Simulation summary

ZnCd₄S₄Se (P1), -1.5% uniaxial strain along [010], other dimensions held by DFT-PBEsol => calculated minimum direct band gap 1.031 eV
Sr₃MgFe₂O₉ (P3̄m1) by vdW-DF-C09 => calculated minimum direct band gap 0.609 eV
Zr3Si5C8 (P3m1) by vdW-DF2 => calculated minimum direct band gap 0.161 eV
Pb₇Se₆Te (C2/m) by hybrid DFT (HSE06) => calculated minimum direct band gap 0.858 eV